formula & symmetry & functional & remark & result \\
\hline
MgPbSSe & R3m, #160 & PET-MAD-S 1.6 (machine-learned potential) & - & compression modulus 58 GPa \\
In$_{2}$NSb & P$\bar{4}$m2, #115 & PET-OMAD-S (machine-learned potential) & without LO-TO splitting & highest-frequency Γ mode without LO–TO splitting 404 1/cm \\